First-principles data

Crystal & Case & Functional & Remark & Result \\
\hline
bare AlN(10-10) & band of the antisymmetric Al-N stretch of N bonded to three Al and Si (mixed with the skeletal bend at Al bonded to four N; one mode per cell) at the reacting site after the step SiMe3(NMe2) → SiMe3* + NMe2*, 0.9 nm² per periodic cell & r2SCAN+rVV10 & the product may have lower forms & ν̃_harm 650 cm^-1 \\
m-HfO$_{2}$ & Nb–N complex ($\mathrm{Nb_{Hf}}$–$\mathrm{N_{i}}$), charge +2, C1 symmetry, local vibrational mode: the only one & r2SCAN & its lab check passed, but had no case like this & ν$_{harm}$ 905 cm^-1; harmonic frequency ω with nitrogen-15 substituted for the defect's nitrogen-14 atom 890 cm^-1; harmonic vibrational frequency with ¹⁸O substituted for ¹⁶O at an O site 1.44 Å from the defect N atom 890 cm^-1 \\